Computed values

gaseous Te(OH), name: hydroxotellurium by binary-encounter-Bethe (BEB) theory on G0W0 levels//ωB97X-D3(BJ) (remark: not checked against measurements) => electron energy at the ionization cross section maximum 62 eV
gaseous ZnMe(vinyl), name: methyl(vinyl)zinc by binary-encounter-Bethe (BEB) theory on G0W0 levels//ωB97X-D3(BJ) (remark: not checked against measurements) => electron energy at the ionization cross section maximum 78 eV
gaseous SiF2I2, name: difluorodiiodosilane by binary-encounter-Bethe (BEB) theory on G0W0 levels//ωB97X-D3(BJ) (remark: not checked against measurements) => electron energy at the ionization cross section maximum 67 eV
gaseous SiH3(OtBu), name: (tert-butoxy)silane by binary-encounter-Bethe (BEB) theory on G0W0 levels//ωB97X-D3(BJ) (remark: not checked against measurements) => electron energy at the ionization cross section maximum 74 eV
gaseous Sn(dmamp), name: (1-dimethylamino-2-methyl-2-propoxo)tin by binary-encounter-Bethe (BEB) theory on G0W0 levels//ωB97X-D3(BJ) (remark: not checked against measurements) => electron energy at the ionization cross section maximum 70 eV
gaseous AlMe2(NiPr2), name: (diisopropylamido)dimethylaluminium by binary-encounter-Bethe (BEB) theory on G0W0 levels//ωB97X-D3(BJ) (remark: not checked against measurements) => electron energy at the ionization cross section maximum 70 eV
gaseous AlMe(NH2), name: amido(methyl)aluminium by binary-encounter-Bethe (BEB) theory on G0W0 levels//ωB97X-D3(BJ) (remark: not checked against measurements) => electron energy at the ionization cross section maximum 64 eV
gaseous Se(NEtMe)2, name: bis(ethylmethylamido)selenium by binary-encounter-Bethe (BEB) theory on G0W0 levels//ωB97X-D3(BJ) (remark: not checked against measurements) => electron energy at the ionization cross section maximum 70 eV
gaseous Mg(NHMe)2, name: bis(methylamido)magnesium by binary-encounter-Bethe (BEB) theory on G0W0 levels//ωB97X-D3(BJ) (remark: not checked against measurements) => electron energy at the ionization cross section maximum 68 eV
gaseous SrCl2, name: strontium dichloride by binary-encounter-Bethe (BEB) theory on G0W0 levels//ωB97X-D3(BJ) (remark: not checked against measurements) => electron energy at the ionization cross section maximum 58 eV
gaseous GaCl2(hmds), name: (bis(trimethylsilyl)amido)dichlorogallium by binary-encounter-Bethe (BEB) theory on G0W0 levels//ωB97X-D3(BJ) (remark: not checked against measurements) => electron energy at the ionization cross section maximum 70 eV
gaseous AlH(nBu), name: butylhydridoaluminium by binary-encounter-Bethe (BEB) theory on G0W0 levels//ωB97X-D3(BJ) (remark: not checked against measurements) => electron energy at the ionization cross section maximum 65 eV